We ran DFT (PBEsol) on the Σ3 (110)//(114) asymmetric [1-10] tilt grain boundary in cubic diamond Si (remark: from thin grains and few k-points, so it can be tenths of an eV off; may depend on the cell's size) and found that its highest occupied level relative to the bulk valence band maximum is 0.04 eV and its lowest empty level relative to the bulk conduction band minimum is -0.06 eV.

When the (310) twin boundary of monoclinic HfO2 is calculated with DFT (PBEsol) (remark: from thin grains and few k-points, so it can be tenths of an eV off; the two grains' band edges are offset, which narrows the gap; a lower structure may exist), the highest occupied level relative to the bulk valence band maximum is 0.55 eV and the lowest empty level relative to the bulk conduction band minimum is 0.10 eV.

We ran DFT (PBEsol) on the MgO (B1) Σ17[1-10](223) STGB (remark: from thin grains and few k-points, so it can be tenths of an eV off; the two grains' band edges are offset, which narrows the gap) and found that its highest occupied level relative to the bulk valence band maximum is 0.37 eV and its lowest empty level relative to the bulk conduction band minimum is -0.84 eV.

When the (-112) TB in β-Ga2O3 is calculated with DFT (PBEsol) (remark: from thin grains and few k-points, so it can be tenths of an eV off; the two grains' band edges are offset, which narrows the gap), the highest occupied level relative to the bulk valence band maximum is -0.04 eV and the lowest empty level relative to the bulk conduction band minimum is 0.10 eV.